First-principles data

Compound & Space group & Functional & Bulk modulus [GPa] \\
\hline
KBaB5O9 & P21/c & r²SCAN & 36 \\